PBEsol predicts that the (110) surface of NbCu2Zn3 (space group P4/mmm) (4.0 Å film) has a DOS within ~0.2 eV of EF of 0.575 states/eV per atom.
r2SCAN gives the (11-20) surface of ScNbC2 (space group P63/mmc) (8.0 Å film) a DOS within ~0.2 eV of EF of 0.461 states/eV per atom.
r2SCAN predicts that a (101) film of HfTiSi (about 10 Å thick (on the ordered crystal's own axes), with V for the outermost Ti) (remark: doubtful) has a DOS within ~0.2 eV of EF of 0.669 states/eV per atom, a spin polarisation near the Fermi level of 4.98 % and a largest atomic spin magnetic moment of 2.255 μ_B.
LDA predicts that the tetragonal Cu2PSe4(1 0 1) surface (space group I-42m) (slab thickness = 14.5 Å) has a DOS within ~0.2 eV of EF of 0.836 states/eV per atom.
LDA predicts that tetragonal SrNi2P2 (space group I4/mmm) has a DOS within ~0.2 eV of EF of 0.632 states/eV per atom.
N12 gives the tetragonal CrGeO4(1 1 0) surface (space group I4_1md) (slab thickness = 8.8 Å) a DOS within ~0.2 eV of EF of 0.318 states/eV per atom, a spin polarisation near the Fermi level of 100 % and a largest atomic spin magnetic moment of 2.263 μ_B.
HSE06 predicts that the cubic CaMgYZn(1 1 0) surface (space group F-43m) (slab thickness = 7.8 Å) has a DOS within ~0.2 eV of EF of 0.856 states/eV per atom.
BEEF-vdW predicts that a (10-10) thin film of Fe6Co5Ni (slab thickness ca. 10 Å, Miller indices {211} referred to the underlying cubic lattice) has a DOS within ~0.2 eV of EF of 0.854 states/eV per atom, a spin polarisation near the Fermi level of -65.79 % and a largest atomic spin magnetic moment of 2.907 μ_B.
HSE06 gives a (001) film of Fe2Ir5Ni2 (about 11 Å thick (on the ordered crystal's own axes), with Cu for the outermost Fe) a DOS within ~0.2 eV of EF of 0.545 states/eV per atom, a spin polarisation near the Fermi level of 10.10 % and a largest atomic spin magnetic moment of 3.454 μ_B.
r2SCAN predicts that ZrPdIn2 (space group P4/mmm) has a DOS within ~0.2 eV of EF of 0.382 states/eV per atom and a mean carrier speed at the Fermi energy of 6.460 10⁵ m/s.
PBEsol gives the hexagonal Hf4GaSnN2(11-20) surface (space group P-6m2) (slab thickness = 8.0 Å) a DOS within ~0.2 eV of EF of 0.458 states/eV per atom.
r2SCAN predicts that the hexagonal AgGa3Al(10-10) surface (space group P6_3mc) (slab thickness = 7.7 Å) has a DOS within ~0.2 eV of EF of 0.327 states/eV per atom.
HSE06 predicts that the tetragonal YNi4Sb2(1 0 0) surface (space group P4_2/mnm) (slab thickness = 11.1 Å) (remark: doubtful: the cells may differ in a second way, such as a distortion that only some of them made, so their differences needn't come from the stated change) has a DOS within ~0.2 eV of EF of 0.536 states/eV per atom.
PBEsol gives orthorhombic Ag2CuAl4 (space group Imm2) a DOS within ~0.2 eV of EF of 0.338 states/eV per atom.
PBEsol gives the (110) surface of VMo4Ir5 (space group P4/mmm) (7.7 Å film) a DOS within ~0.2 eV of EF of 1.060 states/eV per atom.
r2SCAN gives the trigonal TiMo2RuN4(11-20) surface (space group P-3m1) (slab thickness = 4.3 Å) (remark: doubtful: the average over energy may be far from the value at the Fermi level itself, and can even change the other way) a DOS within ~0.2 eV of EF of 0.551 states/eV per atom.
BLYP predicts that the orthorhombic Ni5Al3(1 0 0) surface (space group Pbam) (slab thickness = 12.4 Å) has a DOS within ~0.2 eV of EF of 0.515 states/eV per atom.
vdW-DF3-opt2 predicts that hexagonal HfCuZn (space group P-62m) has a DOS within ~0.2 eV of EF of 0.642 states/eV per atom.
PBEsol predicts that the cubic V3Mn(1 1 0) surface (space group Fm-3m) (slab thickness = 6.1 Å) has a DOS within ~0.2 eV of EF of 1.328 states/eV per atom.
r2SCAN gives the hexagonal Ta2IrAl3(10-10) surface (space group P6_3/mmc) (slab thickness = 4.4 Å) a DOS within ~0.2 eV of EF of 0.827 states/eV per atom.
HSE06 predicts that the cubic Ba2ZnIn(1 1 0) surface (space group Fm-3m) (slab thickness = 8.7 Å) has a DOS within ~0.2 eV of EF of 0.800 states/eV per atom.
SG4 gives the trigonal AgCu2(11-20) surface (space group P-3m1) (slab thickness = 5.4 Å) (remark: doubtful: the k-mesh, or the interpolation on it, may be too coarse) a DOS within ~0.2 eV of EF of 0.347 states/eV per atom.
r2SCAN predicts that a (11-20) film of CaAuAs (about 11 Å thick (on the ordered crystal's own axes)) has a DOS within ~0.2 eV of EF of 0.266 states/eV per atom.
HSE06+D3(BJ) gives Zr2TaSe6 (space group R-3) (remark: doubtful: the average over energy may be far from the value at the Fermi level itself, and can even change the other way) a DOS within ~0.2 eV of EF of 0.344 states/eV per atom.
HSE06 gives the orthorhombic Mg3ZnGa4(1 0 0) surface (space group Immm) (slab thickness = 6.0 Å) a DOS within ~0.2 eV of EF of 0.327 states/eV per atom.
HSE06 gives the (0001) surface of Co2GaGe2 (space group P-3m1) (4.7 Å film) a DOS within ~0.2 eV of EF of 0.268 states/eV per atom.
r2SCAN gives a (100) thin film of Zr3Ga3Al (film thickness ~10 Å, plane indexed on the ordered lattice, In replacing the outermost Al atoms) a DOS within ~0.2 eV of EF of 0.410 states/eV per atom.
PBEsol predicts that the tetragonal BaIr2Sn2(1 0 0) surface (space group I4/mmm) (slab thickness = 6.7 Å) has a DOS within ~0.2 eV of EF of 0.590 states/eV per atom.
BEEF-vdW predicts that tetragonal Fe4NiAl5 (space group P4/mmm) has a DOS within ~0.2 eV of EF of 1.106 states/eV per atom, a spin polarisation near the Fermi level of -14.59 % and a largest atomic spin magnetic moment of 0.352 μ_B.
HSE06 predicts that CsCl-type BeCu has a DOS within ~0.2 eV of EF of 0.200 states/eV per atom and a mean carrier speed at the Fermi energy of 14.12 10⁵ m/s.
PBEsol gives the tetragonal Sc2HfGe2(1 0 0) surface (space group P4/mbm) (slab thickness = 14.2 Å) a DOS within ~0.2 eV of EF of 1.212 states/eV per atom.
r²SCAN+rVV10+SOC gives the (110) surface of Ru2PtCuAl2 (space group P4/mmm) (4.3 Å film) (remark: doubtful) a DOS within ~0.2 eV of EF of 0.754 states/eV per atom.